DFT results

We ran DFT (r2SCAN) on CsLiZnF6 [P312] (+3% [11-20]/[1-100] shear strain) (remark: without LO-TO splitting) and found that its highest zone-center phonon is 497 cm-1.